According to r²SCAN, rhombohedral GaYO$_{3}$ in R32, no. 155 (R32 configuration, 57% heteroatomic pairs) has a V/N of 12.1 Å³ per atom. According to PET-MAD-S 1.6+D3(BJ) (machine-learned potential), monoclinic Ca$_{2}$Mg$_{4}$SbBi$_{3}$ in Cm, no. 8 has an E$_{form}$ of -0.76 eV/atom.